PET-OMat-S (machine-learned potential) run on tetragonal CoNi2Fe in P4/mmm, No. 123 finished: S-wave velocity of the polycrystalline material = 3.238 km/s, ΘD (elastic) = 483.5 K
PBE run on PtCu2 in Immm, (001) surface, 11.9 Å film finished: work function = 4.48 eV
PBE run on Ti3Cr2N5 in C2/m finished: total magnetic moment per atom = 0.45 μB/atom
optB88-vdW run on monoclinic TiSnS4 in C2/m, No. 12, sheet, 2-layer stack finished: work function = 6.59 eV
PBEsol run on cubic molybdenum(VI) oxide finished: density of states within about 0.4 eV of the Fermi energy = 0.196 states/eV per atom, Voigt–Reuss–Hill shear modulus = 117.9 GPa, Young's modulus E in the Hill approximation = 301.1 GPa, single-crystal elastic constant C11 = 579.1 GPa, single-crystal elastic constant C12 = 48.97 GPa, single-crystal elastic constant C44 = 63.69 GPa
PBEsol run on cuprite (copper(I) oxide), (111) surface, 4.9 Å thick layer finished: surface energy γ = 0.91 J m⁻²
r2SCAN run on tetragonal LaIrSi3 in I4mm, No. 107, silver atom occupying an iridium lattice site (AgIr), 1 in every 5 substituted finished: unit-cell edge length a = 4.328 Å, lattice parameter c = 9.813 Å, average bond length at the dopant site (5 nearest neighbors) = 2.543 Å, relative variation of the volume per atom = 1.340 %
Stillinger-Weber (force field) run on trigonal HgZn2SeTe2 in P3m1, No. 156 finished: average volume per atom = 27.9 Å^3/atom
PBE+D3(BJ) run on BiSbSTe2 in R3m, neutral Sb-on-S antisite, 35-atom cell finished: average nearest-neighbor outward relaxation at the defect site = 0.098 Å, maximum host-atom displacement = 0.155 Å
WC run on cubic CuAg3I4 in P-43m, No. 215 finished: electron effective mass = 0.16 mₑ
LAK run on orthorhombic Be2Mg3O5 in Imm2, No. 44 (remark: doubtful: it includes the strain energy of another functional's geometry) finished: ΔHf = -2.83 eV/atom
r2SCAN run on orthorhombic HfTaNbC3 in Imm2, No. 44, neutral vacant niobium site (VNb), 30-atom supercell finished: average nearest-neighbor outward relaxation at the defect site = 0.088 Å, maximum host-atom displacement = 0.125 Å